Computed values

formula & space group & system & functional & result \\
\hline
VPtSe3Te & Pm & sheet, 1 layer & LDA & net magnetic moment μ 0.14 μB/atom \\
In$_{7}$Te & Fm-3m, #225 & In$_{\mathrm{i}}^{0}$ defect, 32-atom cell & optPBE-vdW & near-Fermi-level density of states (DOS, window half-width ≈ 0.4 eV) 0.441 states/eV per atom \\
In$_{3}$AuNi$_{2}$Y$_{3}$(10-10) surface & P-62m, #189 & 6.5 Å film & HSE06 & work function φ 3.33 eV \\
Cs4Au2Cu2TeSe2S & P1 & - & vdW-DF-cx & volume 37.4 A^3/atom \\
CuSc$_{2}$Si$_{3}$ & Fmmm, #69 & Zn$_{\mathrm{Cu}}$ defect, 1 in 6 & r2SCAN & length of lattice vector a 7.462 angstrom; b-axis length 7.826 angstrom; unit cell dimension c 13.55 angstrom; average distance from the dopant site to its 3 nearest neighbors 2.268 angstrom; volumetric strain based on volume per atom 0.352 % \\
SnPd$_{2}$BaSb(010) surface & P2$_{1}$/m, #11 & 9.3 Å film & r2SCAN & calculated electronic band gap 0.00 eV \\
Al$_{3}$Ru$_{6}$NbTi$_{2}$ & C2/m, #12 & Vac$_{\mathrm{Ru}}^{0}$ defect (next to 4 Al, 2 Nb and 2 Ti), 24-atom cell, from the pure elements & PBEsol & defect formation enthalpy ΔH$_{f}$ 2.42 eV \\
NiCoLa$_{2}$O$_{6}$ & R-3, #148 & - & vdW-DF-cx & calculated electronic band gap 0.00 eV \\